Calculated properties

| crystal | case | method | remark | result |
|---|---|---|---|---|
| reaction Ir(cod)(Cp)* → Ir(Cp)* + cod* on Ir(211) precovered with 5.5 H per nm² | 1.82 nm² cell, cod: 1,5-cyclooctadiene | RPBE//rev-vdW-DF2 | an adsorbate's ring lies on the surface, and has nearly left its metal; the barrier may be far too high, as the path may not begin at the reactant's lowest pose; DFT didn't follow the whole path; the reactant is unbound in this method, so this means little | ETS − EIS, with the adsorbed reactant as initial state 0.21 eV |
| hydrogen loss from adsorbed CH3OH (CH3OH* → CH2OH* + H*) on the Rh(111) slab carrying 1.9 preadsorbed C5H4Me groups per nm² | simulation cell of 1.57 nm² in the surface plane | RPBE//rev-vdW-DF2 | - | ETS − EIS, with the adsorbed reactant as initial state 0.89 eV; activation barrier for the back reaction starting from separately adsorbed products 0.57 eV |
| the reaction Ru(tmm)(CO)3* → Ru(tmm)(CO)2* + CO* on Ru(10-15) precovered with 8.9 NH per nm² | 1.69 nm² cell, tmm: trimethylenemethane | rev-vdW-DF2 | this method missed its lab check on clean surfaces' barriers | ETS − EIS, with the adsorbed reactant as initial state 0.13 eV; Ea,app (from the gas-phase reactant) -1.84 eV |
| reaction CH3NC(CH2)NCH2* → CH3NC(CH2)N* + CH2* on Al/Cu-terminated θ-CuAl2(101) | - | optB88-vdW//rev-vdW-DF2 | the same calculation in rev-vdW-DF2 missed its lab check | ETS − EIS, with the adsorbed reactant as initial state 1.26 eV |